Relaxed structures from a DFT study of these cases:
- trihydrido(trimethylamine)aluminium adsorbed on a full inhibitor layer of (dimethylamino)trimethylsilane (bound by SiMe3(NMe2) → SiC5H14N* + ½ H2; 1.9 per nm²) on bare Ru(0001)
- the reaction AlH3(NMe3) → AlH2(NMe3)* + H* (AlH3(NMe3) = trihydrido(trimethylamine)aluminium) at a full inhibitor layer of (dimethylamino)trimethylsilane (bound by SiMe3(NMe2) → SiC5H14N* + ½ H2; 1.9 per nm²) on bare Ru(0001)
- the reaction AlH3(NMe3) → AlH3(NMe3)* (between the inhibitors; AlH3(NMe3) = trihydrido(trimethylamine)aluminium) at a full inhibitor layer of (dimethylamino)trimethylsilane (bound by SiMe3(NMe2) → SiC5H14N* + ½ H2; 1.9 per nm²) on bare Ru(0001)
- the reaction [C5H14NSi]* + AlH3(NMe3) → H* + [C5H14NSi]AlH2(NMe3)* (AlH3(NMe3) = trihydrido(trimethylamine)aluminium) at a full inhibitor layer of (dimethylamino)trimethylsilane (bound by SiMe3(NMe2) → SiC5H14N* + ½ H2; 1.9 per nm²) on bare Ru(0001)
- trihydrido(trimethylamine)aluminium adsorbed on a full inhibitor layer of (dimethylamino)trimethylsilane (bound by SiMe3(NMe2) → SiC5H14N* + ½ H2; 1.9 per nm²), less one molecule per cell, on bare Ru(0001)
- the reaction AlH3(NMe3) → AlH2(NMe3)* + H* (AlH3(NMe3) = trihydrido(trimethylamine)aluminium) at a full inhibitor layer of (dimethylamino)trimethylsilane (bound by SiMe3(NMe2) → SiC5H14N* + ½ H2; 1.9 per nm²), less one molecule per cell, on bare Ru(0001)

They can include metastable forms and reference structures, such as a clean host or a free molecule. Learned potentials proposed many of the starting structures, and made any amorphous part.

A slab (AlC18H54N4Ru100Si3), relaxed in r2SCAN+rVV10 with the first 50 atoms held:
180
Lattice="13.485 0 0 -6.7425 11.6784 0 0 0 27.5" pbc="T T F"
Ru 0 1.557 6
Ru 2.697 1.557 6
Ru 5.394 1.557 6
Ru 8.091 1.557 6
Ru 10.788 1.557 6
Ru -1.349 3.893 6
Ru 1.348 3.893 6
Ru 4.045 3.893 6
Ru 6.742 3.893 6
Ru 9.439 3.893 6
Ru -2.697 6.229 6
Ru 0 6.229 6
Ru 2.697 6.229 6
Ru 5.394 6.229 6
Ru 8.091 6.229 6
Ru -4.046 8.564 6
Ru -1.349 8.564 6
Ru 1.348 8.564 6
Ru 4.045 8.564 6
Ru 6.742 8.564 6
Ru -5.394 10.9 6
Ru -2.697 10.9 6
Ru 0 10.9 6
Ru 2.697 10.9 6
Ru 5.394 10.9 6
Ru 1.348 0.779 8.126
Ru 4.045 0.779 8.126
Ru 6.742 0.779 8.126
Ru 9.439 0.779 8.126
Ru 12.136 0.779 8.126
Ru 0 3.114 8.126
Ru 2.697 3.114 8.126
Ru 5.394 3.114 8.126
Ru 8.091 3.114 8.126
Ru 10.788 3.114 8.126
Ru -1.349 5.45 8.126
Ru 1.348 5.45 8.126
Ru 4.045 5.45 8.126
Ru 6.742 5.45 8.126
Ru 9.439 5.45 8.126
Ru -2.697 7.786 8.126
Ru 0 7.786 8.126
Ru 2.697 7.786 8.126
Ru 5.394 7.786 8.126
Ru 8.091 7.786 8.126
Ru -4.046 10.121 8.126
Ru -1.349 10.121 8.126
Ru 1.348 10.121 8.126
Ru 4.045 10.121 8.126
Ru 6.742 10.121 8.126
Ru 0.002 1.569 10.248
Ru 2.695 1.565 10.246
Ru 10.785 1.553 10.249
Ru 4.051 3.901 10.248
Ru 0.004 6.22 10.25
Ru 8.078 6.227 10.249
Ru 4.036 8.564 10.247
Ru 6.736 8.561 10.247
Ru 5.398 1.563 10.254
Ru 8.089 1.562 10.251
Ru -1.335 3.892 10.257
Ru 1.343 3.889 10.261
Ru 6.739 3.904 10.256
Ru 9.443 3.892 10.25
Ru -2.693 6.223 10.254
Ru 2.696 6.227 10.259
Ru 5.401 6.225 10.261
Ru -4.058 8.556 10.253
Ru -1.343 8.562 10.254
Ru 1.347 8.572 10.262
Ru -5.395 10.914 10.251
Ru -2.684 10.894 10.252
Ru 0.009 10.89 10.251
Ru 2.689 10.891 10.255
Ru 5.387 10.9 10.254
Ru 1.347 0.746 12.329
Ru 4.062 0.803 12.279
Ru 6.733 0.818 12.278
Ru 9.462 0.796 12.288
Ru 12.106 0.751 12.274
Ru 2.731 3.128 12.308
Ru 5.394 3.094 12.291
Ru 8.099 3.086 12.291
Ru 10.764 3.123 12.289
Ru 9.479 5.431 12.275
Ru -1.365 5.454 12.29
Ru 1.373 5.463 12.294
Ru 4.017 5.459 12.295
Ru -2.688 7.763 12.284
Ru 0.004 7.75 12.315
Ru 2.709 7.754 12.29
Ru 5.367 7.801 12.307
Ru 8.124 7.792 12.331
Ru -4.047 10.122 12.277
Ru -1.37 10.142 12.337
Ru 4.066 10.129 12.289
Ru 6.722 10.122 12.282
Ru -0.01 3.1 12.399
Ru 6.759 5.444 12.4
Ru 1.352 10.139 12.393
C 1.31 0.28 14.418
H 0.172 7.251 14.413
C 8.584 7.923 14.417
H 2.991 3.478 14.538
H 4.923 7.827 14.547
C -1.665 10.363 14.45
H 9.171 0.422 14.654
N -0.121 2.963 14.704
H 11.244 3.024 14.66
H 7.85 3.512 14.665
N 6.894 5.405 14.696
H -3.925 7.487 14.688
N 1.357 10.269 14.677
H -6.26 11.29 14.703
H -1.806 11.413 14.748
H 7.41 0.6 14.818
H 11.933 1.39 14.788
H 8.957 4.894 14.819
H -4.895 8.967 14.77
H -2.554 9.809 14.792
H 3.435 9.945 14.832
H -4.499 11.477 14.753
H 5.504 3.833 14.905
H -0.837 4.935 14.903
H 4.779 5.45 14.92
H 2.46 8.464 14.884
H 0.93 4.793 14.969
C 12.052 2.429 15.116
C 7.981 4.503 15.128
C 1.527 11.668 15.118
C 2.504 9.506 15.212
Si 1.191 1.87 15.342
C -0.007 4.321 15.272
C 5.637 4.863 15.257
Si 7.228 7.077 15.34
C -0.153 7.771 15.336
Si -0.22 9.634 15.325
C 2.778 2.846 15.419
C 5.617 8.019 15.385
H 5.811 9.095 15.398
H 3.623 2.158 15.521
H -1.148 7.38 15.574
H 0.557 7.432 16.098
H 8.391 0.045 16.209
H 11.931 2.477 16.208
H 7.972 4.371 16.219
H 2.785 3.533 16.273
H 5.064 7.764 16.297
H 2.529 9.536 16.311
H -0.059 4.291 16.373
H 5.66 4.859 16.357
H 2.598 6.19 16.701
C 0.727 1.479 17.135
C 7.736 6.884 17.145
H -0.051 0.714 17.192
C -0.269 10.101 17.156
H 8.732 6.449 17.257
H -0.449 11.167 17.314
H 1.615 1.075 17.632
H 7.77 7.889 17.58
H -1.106 9.564 17.614
H 0.39 2.342 17.716
H 7.028 6.301 17.74
H 0.64 9.822 17.697
H 0.206 6.161 18.016
Al 3.177 6.713 18.101
H 1.574 4.209 18.256
H 3.029 8.28 18.411
H 4.503 5.992 18.647
C 0.454 6.484 19.026
H 0.474 7.573 19.053
C 1.791 4.491 19.285
N 1.789 5.964 19.387
H 2.777 4.114 19.554
H -0.301 6.112 19.725
H 1.036 4.059 19.95
C 2.129 6.374 20.763
H 2.131 7.461 20.818
H 3.123 6.003 21.009
H 1.399 5.97 21.472

A slab (AlC18H54N4Ru100Si3), relaxed in r2SCAN+rVV10 with the first 50 atoms held:
180
Lattice="13.485 0 0 -6.7425 11.6784 0 0 0 27.5" pbc="T T F"
Ru 0 1.557 6
Ru 2.697 1.557 6
Ru 5.394 1.557 6
Ru 8.091 1.557 6
Ru 10.788 1.557 6
Ru -1.349 3.893 6
Ru 1.348 3.893 6
Ru 4.045 3.893 6
Ru 6.742 3.893 6
Ru 9.439 3.893 6
Ru -2.697 6.229 6
Ru 0 6.229 6
Ru 2.697 6.229 6
Ru 5.394 6.229 6
Ru 8.091 6.229 6
Ru -4.046 8.564 6
Ru -1.349 8.564 6
Ru 1.348 8.564 6
Ru 4.045 8.564 6
Ru 6.742 8.564 6
Ru -5.394 10.9 6
Ru -2.697 10.9 6
Ru 0 10.9 6
Ru 2.697 10.9 6
Ru 5.394 10.9 6
Ru 1.348 0.779 8.126
Ru 4.045 0.779 8.126
Ru 6.742 0.779 8.126
Ru 9.439 0.779 8.126
Ru 12.136 0.779 8.126
Ru 0 3.114 8.126
Ru 2.697 3.114 8.126
Ru 5.394 3.114 8.126
Ru 8.091 3.114 8.126
Ru 10.788 3.114 8.126
Ru -1.349 5.45 8.126
Ru 1.348 5.45 8.126
Ru 4.045 5.45 8.126
Ru 6.742 5.45 8.126
Ru 9.439 5.45 8.126
Ru -2.697 7.786 8.126
Ru 0 7.786 8.126
Ru 2.697 7.786 8.126
Ru 5.394 7.786 8.126
Ru 8.091 7.786 8.126
Ru -4.046 10.121 8.126
Ru -1.349 10.121 8.126
Ru 1.348 10.121 8.126
Ru 4.045 10.121 8.126
Ru 6.742 10.121 8.126
Ru 2.694 1.566 10.239
Ru 5.398 1.57 10.246
Ru -2.686 6.22 10.246
Ru -1.338 8.56 10.24
Ru 4.044 8.566 10.249
Ru 6.734 8.558 10.239
Ru 5.383 10.895 10.245
Ru 0.008 1.567 10.25
Ru 8.095 1.558 10.251
Ru 10.784 1.56 10.252
Ru -1.338 3.89 10.253
Ru 1.347 3.885 10.262
Ru 4.046 3.893 10.251
Ru 6.74 3.903 10.254
Ru 9.44 3.889 10.25
Ru 0 6.228 10.251
Ru 2.697 6.226 10.26
Ru 5.403 6.231 10.261
Ru 8.078 6.23 10.25
Ru -4.058 8.571 10.253
Ru 1.342 8.569 10.262
Ru -5.381 10.908 10.253
Ru -2.697 10.884 10.253
Ru 0.006 10.887 10.251
Ru 2.69 10.893 10.253
Ru 12.131 0.745 12.295
Ru 1.307 0.756 12.339
Ru 4.035 0.771 12.298
Ru 6.72 0.8 12.296
Ru 9.45 0.804 12.291
Ru 2.719 3.121 12.296
Ru 5.361 3.13 12.286
Ru 8.109 3.092 12.291
Ru 10.762 3.11 12.29
Ru 4.026 5.446 12.298
Ru -1.314 5.467 12.287
Ru 1.36 5.471 12.298
Ru 9.473 5.458 12.295
Ru -2.695 7.799 12.301
Ru -0.001 7.761 12.297
Ru 2.711 7.765 12.296
Ru 5.373 7.803 12.294
Ru 8.137 7.758 12.338
Ru -4.044 10.121 12.302
Ru 4.049 10.086 12.286
Ru 6.758 10.111 12.3
Ru -1.347 10.169 12.341
Ru -0.002 3.145 12.41
Ru 6.717 5.435 12.409
Ru 1.383 10.104 12.41
C 0.054 0.225 14.038
C 9.215 6.932 14.037
C -1.17 11.515 14.041
H 12.402 0.446 14.157
H 6.33 0.713 14.159
H 9.587 5.835 14.158
H 4.65 0.282 14.472
H -3.42 7.504 14.469
H 6.868 10.879 14.467
N -0.055 3.082 14.749
N 6.782 5.422 14.73
N 1.367 10.191 14.748
H 8.581 0.587 14.842
H 11.391 2.472 14.842
H 6.656 3.319 14.808
H 8.313 3.946 14.849
H -1.826 4.222 14.816
H 3.231 11.172 14.811
H 3.032 2.096 14.923
H 4.961 6.49 14.944
H -1.01 7.99 14.92
H 6.114 8.59 14.922
H 1.769 4.141 14.977
H 4.805 4.728 14.964
H 0.313 5.143 14.988
H 1.395 8.082 14.975
H 2.982 8.859 14.993
C -1.447 3.274 15.214
C 7.293 4.117 15.209
C 2.22 11.308 15.212
Si 0.617 1.48 15.294
C 0.735 4.188 15.323
C 5.425 5.569 15.3
Si 7.84 6.795 15.294
C 1.942 8.959 15.324
Si -0.357 10.398 15.292
C 2.433 1.614 15.7
C 6.827 8.305 15.701
C -1.135 8.75 15.696
H 2.816 0.594 15.818
H -2.211 8.916 15.817
H 7.523 9.142 15.826
H -1.499 3.303 16.311
H 7.275 4.063 16.305
H 2.274 11.339 16.309
H 0.708 4.154 16.424
H 5.463 5.565 16.399
H 1.923 9 16.425
H -0.748 8.369 16.648
H 2.582 2.137 16.651
H 6.302 8.155 16.65
H 6.759 0.668 16.846
H 12.214 0.848 16.836
H 3.02 5.242 16.838
H 9.31 5.454 16.838
H 1.7 6.441 16.814
H 3.401 6.975 16.842
C -0.2 1.041 16.933
C 8.618 6.295 16.931
C -0.336 11.316 16.936
C 2.702 6.22 17.196
H 0.264 0.125 17.311
H 9.187 7.15 17.31
H -1.36 11.356 17.32
H -0.06 1.812 17.697
H 7.866 6.049 17.685
H 0.273 10.814 17.694
H 4.799 4.341 18.688
N 2.699 6.217 18.674
H 5.403 6.99 18.694
H 2.073 4.214 18.802
H 0.743 5.406 18.81
H 1.288 7.795 18.815
H 3.003 8.291 18.811
C 1.757 5.191 19.166
C 2.294 7.547 19.171
Al 4.568 5.785 19.352
H 1.77 5.187 20.255
H 2.306 7.54 20.26
H 4.328 5.842 20.933

A slab (C15H42N3Ru100Si3), relaxed in r2SCAN+rVV10 with the first 50 atoms held:
163
Lattice="13.485 0 0 -6.7425 11.6784 0 0 0 25" pbc="T T F"
Ru 0 1.557 6
Ru 2.697 1.557 6
Ru 5.394 1.557 6
Ru 8.091 1.557 6
Ru 10.788 1.557 6
Ru -1.349 3.893 6
Ru 1.348 3.893 6
Ru 4.045 3.893 6
Ru 6.742 3.893 6
Ru 9.439 3.893 6
Ru -2.697 6.229 6
Ru 0 6.229 6
Ru 2.697 6.229 6
Ru 5.394 6.229 6
Ru 8.091 6.229 6
Ru -4.046 8.564 6
Ru -1.349 8.564 6
Ru 1.348 8.564 6
Ru 4.045 8.564 6
Ru 6.742 8.564 6
Ru -5.394 10.9 6
Ru -2.697 10.9 6
Ru 0 10.9 6
Ru 2.697 10.9 6
Ru 5.394 10.9 6
Ru 1.348 0.779 8.126
Ru 4.045 0.779 8.126
Ru 6.742 0.779 8.126
Ru 9.439 0.779 8.126
Ru 12.136 0.779 8.126
Ru 0 3.114 8.126
Ru 2.697 3.114 8.126
Ru 5.394 3.114 8.126
Ru 8.091 3.114 8.126
Ru 10.788 3.114 8.126
Ru -1.349 5.45 8.126
Ru 1.348 5.45 8.126
Ru 4.045 5.45 8.126
Ru 6.742 5.45 8.126
Ru 9.439 5.45 8.126
Ru -2.697 7.786 8.126
Ru 0 7.786 8.126
Ru 2.697 7.786 8.126
Ru 5.394 7.786 8.126
Ru 8.091 7.786 8.126
Ru -4.046 10.121 8.126
Ru -1.349 10.121 8.126
Ru 1.348 10.121 8.126
Ru 4.045 10.121 8.126
Ru 6.742 10.121 8.126
Ru 2.695 1.565 10.239
Ru 5.397 1.568 10.245
Ru 4.047 3.891 10.249
Ru -2.688 6.22 10.245
Ru -0.002 6.228 10.249
Ru -1.339 8.56 10.239
Ru 4.045 8.567 10.248
Ru 6.734 8.559 10.24
Ru 5.384 10.896 10.245
Ru 0.008 1.569 10.253
Ru 8.095 1.559 10.251
Ru 10.783 1.559 10.252
Ru -1.338 3.888 10.255
Ru 1.348 3.885 10.261
Ru 6.742 3.903 10.255
Ru 9.44 3.889 10.25
Ru 2.697 6.227 10.256
Ru 5.402 6.232 10.26
Ru 8.078 6.23 10.252
Ru -4.059 8.57 10.252
Ru 1.342 8.569 10.261
Ru -5.382 10.909 10.252
Ru -2.696 10.885 10.252
Ru 0.007 10.887 10.253
Ru 2.688 10.894 10.255
Ru 12.132 0.75 12.298
Ru 1.306 0.756 12.339
Ru 4.036 0.77 12.296
Ru 6.723 0.798 12.299
Ru 9.446 0.804 12.294
Ru 2.721 3.12 12.294
Ru 5.362 3.128 12.287
Ru 8.112 3.093 12.293
Ru 10.762 3.107 12.293
Ru 4.027 5.442 12.293
Ru -1.318 5.468 12.287
Ru 1.356 5.473 12.293
Ru 9.469 5.456 12.297
Ru -2.695 7.799 12.297
Ru -0.005 7.761 12.294
Ru 2.716 7.767 12.291
Ru 5.373 7.804 12.293
Ru 8.137 7.758 12.339
Ru -4.045 10.12 12.3
Ru 4.051 10.088 12.286
Ru 6.757 10.112 12.298
Ru -1.347 10.17 12.34
Ru 0.008 3.151 12.412
Ru 6.707 5.44 12.408
Ru 1.382 10.092 12.413
C 0.055 0.254 14.045
C 9.197 6.922 14.045
C -1.153 11.504 14.045
H 12.404 0.486 14.162
H 6.357 0.694 14.164
H 9.566 5.823 14.162
H 4.674 0.277 14.482
H -3.437 7.489 14.48
H 6.863 10.912 14.481
N 0.005 3.124 14.753
H 6.559 3.351 14.834
H -1.73 4.319 14.833
N 6.734 5.45 14.755
N 1.36 10.113 14.751
H 3.259 11.026 14.834
H 8.649 0.489 14.864
H 3.062 2.059 14.926
H 11.436 2.579 14.868
H 8.228 3.938 14.864
H 4.735 4.81 14.946
H -1.086 7.993 14.918
H 6.143 8.632 14.928
H 1.866 4.127 14.956
H 0.445 5.176 14.951
H 4.938 6.566 14.958
H 1.304 8 14.957
H 2.921 8.711 14.956
C -1.375 3.361 15.231
C 7.215 4.134 15.231
C 2.25 11.194 15.23
Si 0.634 1.507 15.296
C 0.837 4.216 15.305
C 5.372 5.627 15.305
Si 7.825 6.798 15.3
C 1.892 8.849 15.307
Si -0.356 10.372 15.294
C 2.453 1.59 15.703
C 6.852 8.337 15.706
C -1.193 8.754 15.695
H 2.808 0.559 15.815
H -2.263 8.96 15.802
H 7.572 9.155 15.815
H -1.416 3.397 16.328
H 7.208 4.08 16.328
H 2.298 11.214 16.327
H 0.816 4.21 16.406
H 5.386 5.606 16.406
H 1.894 8.872 16.408
H -0.83 8.355 16.648
H 2.614 2.107 16.654
H 6.324 8.223 16.658
H 6.801 0.642 16.833
H 12.219 0.899 16.83
H 9.305 5.45 16.826
C -0.195 1.082 16.933
C 8.613 6.288 16.934
C -0.313 11.298 16.934
H 0.259 0.161 17.314
H 9.187 7.139 17.314
H -1.337 11.359 17.316
H -0.052 1.852 17.696
H 7.877 6.027 17.7
H 0.286 10.79 17.695

A slab (C15H42N3Ru100Si3), relaxed in r2SCAN+rVV10 with the first 50 atoms held:
163
Lattice="13.485 0 0 -6.7425 11.6784 0 0 0 25" pbc="T T F"
Ru 0 1.557 6
Ru 2.697 1.557 6
Ru 5.394 1.557 6
Ru 8.091 1.557 6
Ru 10.788 1.557 6
Ru -1.349 3.893 6
Ru 1.348 3.893 6
Ru 4.045 3.893 6
Ru 6.742 3.893 6
Ru 9.439 3.893 6
Ru -2.697 6.229 6
Ru 0 6.229 6
Ru 2.697 6.229 6
Ru 5.394 6.229 6
Ru 8.091 6.229 6
Ru -4.046 8.564 6
Ru -1.349 8.564 6
Ru 1.348 8.564 6
Ru 4.045 8.564 6
Ru 6.742 8.564 6
Ru -5.394 10.9 6
Ru -2.697 10.9 6
Ru 0 10.9 6
Ru 2.697 10.9 6
Ru 5.394 10.9 6
Ru 1.348 0.779 8.126
Ru 4.045 0.779 8.126
Ru 6.742 0.779 8.126
Ru 9.439 0.779 8.126
Ru 12.136 0.779 8.126
Ru 0 3.114 8.126
Ru 2.697 3.114 8.126
Ru 5.394 3.114 8.126
Ru 8.091 3.114 8.126
Ru 10.788 3.114 8.126
Ru -1.349 5.45 8.126
Ru 1.348 5.45 8.126
Ru 4.045 5.45 8.126
Ru 6.742 5.45 8.126
Ru 9.439 5.45 8.126
Ru -2.697 7.786 8.126
Ru 0 7.786 8.126
Ru 2.697 7.786 8.126
Ru 5.394 7.786 8.126
Ru 8.091 7.786 8.126
Ru -4.046 10.121 8.126
Ru -1.349 10.121 8.126
Ru 1.348 10.121 8.126
Ru 4.045 10.121 8.126
Ru 6.742 10.121 8.126
Ru 0.003 1.574 10.249
Ru 2.701 1.567 10.233
Ru 10.778 1.561 10.247
Ru 4.05 3.897 10.243
Ru -2.696 6.217 10.245
Ru 0.002 6.225 10.246
Ru -4.055 8.561 10.234
Ru 1.342 8.566 10.242
Ru 6.741 8.557 10.248
Ru -5.383 10.906 10.238
Ru -2.707 10.884 10.209
Ru 5.384 10.896 10.247
Ru 5.402 1.555 10.26
Ru 8.092 1.552 10.265
Ru -1.335 3.888 10.255
Ru 1.343 3.891 10.264
Ru 6.739 3.9 10.259
Ru 9.441 3.895 10.251
Ru 2.702 6.224 10.261
Ru 5.402 6.225 10.265
Ru 8.079 6.229 10.256
Ru -1.341 8.58 10.269
Ru 4.045 8.566 10.253
Ru -0.009 10.89 10.263
Ru 2.693 10.893 10.254
Ru 12.135 0.749 12.296
Ru 1.284 0.791 12.324
Ru 4.034 0.798 12.308
Ru 6.77 0.819 12.311
Ru 9.441 0.799 12.293
Ru 2.723 3.124 12.288
Ru 5.38 3.094 12.29
Ru 8.102 3.08 12.293
Ru 10.763 3.121 12.289
Ru 4.024 5.436 12.295
Ru 9.483 5.44 12.271
Ru -1.356 5.484 12.289
Ru 1.363 5.458 12.29
Ru -2.677 7.758 12.287
Ru -0.012 7.752 12.299
Ru 2.714 7.761 12.287
Ru 5.379 7.792 12.307
Ru 8.133 7.801 12.34
Ru -4.042 10.123 12.333
Ru 4.059 10.107 12.276
Ru 6.766 10.128 12.289
Ru 0.005 3.15 12.409
Ru 6.757 5.431 12.399
Ru 1.403 10.098 12.399
Ru -1.314 10.113 12.504
C -2.789 10.856 13.757
H 4.057 0.338 14.049
C 0.066 0.272 14.05
H 12.41 0.466 14.166
H 4.971 7.817 14.522
C 8.537 7.841 14.451
H 6.907 10.924 14.475
H 7.868 3.443 14.625
N 1.516 9.926 14.607
Si -0.296 10.276 14.645
N -0.054 3.141 14.744
N 6.882 5.322 14.702
H -3.964 7.42 14.707
H 2.869 8.302 14.653
H 11.384 2.559 14.827
H -1.813 4.306 14.797
H 8.951 4.844 14.808
H 1.156 7.842 14.757
H -4.933 8.885 14.8
H -3.039 10.494 14.762
H 8.975 0.222 14.875
H 5.508 3.725 14.878
H 0.333 5.205 14.928
H 4.771 5.334 14.929
H 3.471 10.632 14.939
H 6.735 1.111 14.973
H 3.018 2.126 15.011
H 1.781 4.189 14.956
C 7.983 4.429 15.109
C 1.889 8.586 15.071
C -1.446 3.355 15.2
C 2.439 10.885 15.223
Si 0.589 1.541 15.316
C 0.747 4.258 15.295
C 5.636 4.749 15.252
Si 7.204 6.983 15.378
C 5.583 7.905 15.437
C 6.369 0.26 15.56
H -0.98 8.017 15.553
H 5.766 8.972 15.593
H 5.335 0.485 15.832
C 2.385 1.683 15.783
C -0.967 9.044 15.925
H 2.765 0.676 15.977
H 7.982 4.268 16.196
H 1.974 8.564 16.168
H -1.998 9.304 16.178
H -1.506 3.387 16.296
H 4.956 7.543 16.258
H 2.36 10.851 16.32
H 0.715 4.262 16.395
H 5.669 4.715 16.351
H 6.952 0.211 16.485
H 2.485 2.258 16.709
H 12.136 0.904 16.793
C -0.283 1.103 16.926
H -0.383 9.077 16.852
C 7.719 6.752 17.178
H 0.175 0.191 17.321
H 8.725 6.338 17.274
H 7.73 7.739 17.65
H -0.174 1.876 17.692
H 7.034 6.127 17.757

A slab (AlC18H54N4Ru100Si3), relaxed in r2SCAN+rVV10 with the first 50 atoms held:
180
Lattice="13.485 0 0 -6.7425 11.6784 0 0 0 27.5" pbc="T T F"
Ru 0 1.557 6
Ru 2.697 1.557 6
Ru 5.394 1.557 6
Ru 8.091 1.557 6
Ru 10.788 1.557 6
Ru -1.349 3.893 6
Ru 1.348 3.893 6
Ru 4.045 3.893 6
Ru 6.742 3.893 6
Ru 9.439 3.893 6
Ru -2.697 6.229 6
Ru 0 6.229 6
Ru 2.697 6.229 6
Ru 5.394 6.229 6
Ru 8.091 6.229 6
Ru -4.046 8.564 6
Ru -1.349 8.564 6
Ru 1.348 8.564 6
Ru 4.045 8.564 6
Ru 6.742 8.564 6
Ru -5.394 10.9 6
Ru -2.697 10.9 6
Ru 0 10.9 6
Ru 2.697 10.9 6
Ru 5.394 10.9 6
Ru 1.348 0.779 8.126
Ru 4.045 0.779 8.126
Ru 6.742 0.779 8.126
Ru 9.439 0.779 8.126
Ru 12.136 0.779 8.126
Ru 0 3.114 8.126
Ru 2.697 3.114 8.126
Ru 5.394 3.114 8.126
Ru 8.091 3.114 8.126
Ru 10.788 3.114 8.126
Ru -1.349 5.45 8.126
Ru 1.348 5.45 8.126
Ru 4.045 5.45 8.126
Ru 6.742 5.45 8.126
Ru 9.439 5.45 8.126
Ru -2.697 7.786 8.126
Ru 0 7.786 8.126
Ru 2.697 7.786 8.126
Ru 5.394 7.786 8.126
Ru 8.091 7.786 8.126
Ru -4.046 10.121 8.126
Ru -1.349 10.121 8.126
Ru 1.348 10.121 8.126
Ru 4.045 10.121 8.126
Ru 6.742 10.121 8.126
Ru 10.781 1.552 10.244
Ru -1.334 3.893 10.248
Ru 4.056 3.903 10.238
Ru 6.743 3.895 10.247
Ru 9.448 3.897 10.242
Ru -2.691 6.223 10.242
Ru 0.005 6.233 10.24
Ru -4.055 8.564 10.229
Ru 1.347 8.573 10.236
Ru 4.055 8.556 10.244
Ru 6.741 8.555 10.234
Ru -5.4 10.922 10.243
Ru -2.71 10.889 10.204
Ru 5.394 10.908 10.245
Ru 8.093 1.546 10.258
Ru 0 1.573 10.292
Ru 2.689 1.56 10.273
Ru 5.401 1.552 10.254
Ru 1.345 3.893 10.263
Ru 2.706 6.232 10.251
Ru 5.412 6.215 10.27
Ru 8.083 6.229 10.25
Ru -1.345 8.578 10.263
Ru -0.01 10.887 10.264
Ru 2.687 10.895 10.262
Ru 4.049 0.791 12.308
Ru 6.759 0.814 12.295
Ru 9.424 0.806 12.288
Ru 2.748 3.144 12.298
Ru 5.412 3.092 12.277
Ru 8.115 3.06 12.271
Ru 10.776 3.128 12.275
Ru 9.49 5.435 12.257
Ru -1.37 5.494 12.272
Ru 1.383 5.493 12.277
Ru 4.041 5.466 12.279
Ru 5.396 7.745 12.294
Ru -2.675 7.767 12.281
Ru 0 7.77 12.287
Ru 2.707 7.753 12.276
Ru 8.147 7.77 12.342
Ru -4.065 10.126 12.312
Ru 4.008 10.063 12.339
Ru 6.819 10.075 12.338
Ru 1.343 0.839 12.392
Ru 12.106 0.841 12.377
Ru 0.009 3.202 12.4
Ru 6.799 5.387 12.389
Ru 1.34 10.118 12.407
Ru -1.338 10.113 12.489
C -2.821 10.826 13.737
H 4.037 0.304 14.047
H 3.952 9.837 14.024
H 6.968 9.964 14.043
H 11.955 0.934 14.078
Al 5.409 10.834 14.211
H 3.398 3.702 14.338
H 5.045 7.063 14.443
C 8.629 7.656 14.451
C 1.334 0.987 14.563
H 8.262 3.262 14.555
H 1.512 5.339 14.573
H 9.249 4.734 14.706
N 7.148 5.069 14.692
H -0.204 5.807 14.686
H -3.869 7.212 14.664
N 1.242 10.076 14.696
Si -0.6 10.153 14.711
H -3.161 10.456 14.715
H 5.895 3.385 14.777
N 0.125 3.724 14.762
H -4.815 8.685 14.831
H 2.166 0.383 14.944
H 0.424 0.469 14.856
H 8.159 0.489 14.869
H -1.859 4.383 14.918
H 1.264 7.982 14.892
H 11.811 2.643 15.047
C 8.321 4.254 15.037
H 5.071 4.932 15.003
H 2.923 11.29 15.032
C 0.55 5.105 15.056
H 2.834 8.738 15.115
C 5.974 4.379 15.24
C 3.054 3.365 15.335
C -1.228 3.591 15.337
C 5.612 7.41 15.33
H 5.624 8.494 15.281
C 1.766 8.852 15.317
C 1.862 11.262 15.287
H 5.985 0.927 15.43
Si 1.371 2.595 15.425
Si 7.342 6.725 15.365
H -0.981 7.733 15.366
H 3.776 2.612 15.665
C -1.196 8.712 15.795
H -2.285 8.781 15.879
C -0.942 11.628 15.883
H 3.131 4.234 15.994
H 8.371 4.082 16.124
H 0.672 5.27 16.14
H 5.031 7.09 16.201
H -1.988 11.604 16.2
H 12.558 1.229 16.332
H 6.053 4.243 16.33
H 10.84 0.817 16.422
H -1.214 3.696 16.432
H 1.602 8.862 16.406
N 5.418 10.845 16.381
H 1.743 11.279 16.38
H -5.971 11.177 16.477
H 7.016 9.483 16.631
C 11.837 0.557 16.774
H -0.783 8.758 16.809
H 3.442 10.226 16.809
H -0.337 11.547 16.79
H 4.649 8.939 16.924
C 6.771 10.508 16.902
C 4.452 9.986 17.113
C 7.821 6.533 17.185
C 1.153 2.521 17.313
H 8.857 6.203 17.297
H 1.901 1.821 17.699
H 0.188 2.221 17.714
H 1.392 3.499 17.743
H 7.178 5.836 17.731
H 7.744 7.502 17.688
H 11.876 0.646 17.865
H 6.768 10.607 17.992
H 4.561 10.184 18.184
